{"formula": "Pb2ScTaO6", "sg": "P4/mmm", "xc": "vdW-DF-C09", "remark": "doubtful", "mean electron effective mass [m_e]": 0.44}
{"formula": "Ca₄TiN₄", "sg": "P1̄", "case": "-1% [001] uniaxial strain", "xc": "r2SCAN", "mean electron effective mass [m_e]": 0.54}